Computed values

Calculations on intermetallic Sc$_{2}$TcAg$_{2}$ in I4/mmm, No. 139 with r²SCAN yield a computed band gap of 0.0 eV.

With HSE, we obtain for LuOCl in P4/nmm a computed band gap of 6.6 eV.